Calculated properties

According to HSE06 hybrid DFT, BaCaAg2As2 (space group P-3m1) (under biaxial strain of +2% in the (11-20) plane) has a volume of 25.7 A^3/atom.
At the HSE06 hybrid DFT level, Rb2PdF5 (space group P4/mmm) (at 7.5 GPa) shows a volume of 16.0 A^3/atom.
At the DFT-LDA level, KBC (space group P-6m2) shows a ΔE_f of 0.09 eV/atom.
According to DFT (PBEsol), MgScCu4 (space group F-43m) (+2% uniaxial strain along [111]) has an electronic density of states near the Fermi level (within about 0.2 eV) of 0.536 states/eV per atom, a strain energy E_s of 3.237 meV atom⁻¹ and a σ (uniaxial, tension positive) of 3.544 GPa.